DFT results

Ru2HfSb [P4/mmm], 121Sb Mössbauer spectroscopy by r2SCAN => isomer shift against InSb (Sb) 2.54 mm/s, quadrupole coupling (Sb) -0.84 mm/s, field gradient Vzz (Sb) 1.92 ×10²¹ V/m², field gradient's asymmetry (Sb) 0.00
ZnGe2F6 [C2/c] by r²SCAN+rVV10 => electron mass (at 14° from a) 1.2 m_e, electron mass (along b) 3.3 m_e, electron mass (at 14° from the normal to the ab plane) 3.6 m_e
CsRbSrI4 [I4mm] by r²SCAN+rVV10 shifted to the HSE06 gap => refractive index at 589 nm (across c) 1.78, refractive index at 589 nm (along c) 1.79
SrCaPt2Zn2 [P-3m1] by r2SCAN => wavelength (dip in reflectance) 390 nm, reflectance (dip in reflectance) 43 %
Zr8In [I4/mmm] by r2SCAN => elastic constant (C11) 154 GPa, elastic constant (C12) 59.4 GPa, elastic constant (C13) 75.5 GPa, elastic constant (C33) 118 GPa, elastic constant (C44) 61.7 GPa, elastic constant (C66) 26.8 GPa
BiCrHfO6 [P42nm] by r²SCAN+U => gap slope with pressure 10.8 meV/GPa, calculated gap slope with log volume -2.07 eV, calculated least direct gap slope with log volume -2.00 eV, log moment slope with log volume 0.22, hydrostatic bulk modulus 192 GPa
Bi3FeCr2O12 [C2/c] by r²SCAN+U => energy above hull 0.0 meV/atom, density 6.75 g/cm³, formation energy with spin-orbit coupling -1.523 eV/atom
Sc2MgCo2 [P4/m] by r2SCAN => mean Bader basin volume (Sc) 11.9 Å³, mean Bader basin volume (Mg) 8.7 Å³, mean Bader basin volume (Co) 27.2 Å³
K3TlPo2 [Ibam] by r²SCAN+rVV10 => nearest neighbours (Tl–Po) 3.48 Å, nearest neighbours (K–Po) 3.49 Å
RbNaTl2I4 [P2/m] by r²SCAN+SOC => valence spin splitting 0.00 meV, valence spin splitting coefficient α 0.00 eV Å, conduction spin splitting 0.00 meV, conduction spin splitting coefficient α 0.00 eV Å
TiMn2Ir3 [Cmmm] by r2SCAN => net moment 1.51 μB/atom
CsAg2MoBr8 [P-1] by r²SCAN+U+rVV10 => effective density of valence states at 300 K 1.7e+20 per cm³, distance to the next valence band of its spin 0.03 eV, distance to the valence top of the other spin 0.06 eV
Cr2AsP [Pmmn] by r2SCAN => largest spin moment within a sphere 2.64 μB, best other order less best altermagnet -28 meV per magnetic atom
SrCoGa2 [Cmcm] by r2SCAN => energy of formation -0.28 eV/atom
RaZnOS [Cmcm] by HSE06 => calculated least direct gap 3.30 eV, calculated band gap with spin-orbit coupling 3.27 eV, calculated least direct gap with spin-orbit coupling 3.27 eV
stillwellite-type PbBPO5 by r2SCAN => elastic constant (C11) 166 GPa, elastic constant (C12) 72.1 GPa, elastic constant (C13) 51.2 GPa, elastic constant (C33) 238 GPa, elastic constant (C44) 39.3 GPa, elastic constant (C14) 0.9 GPa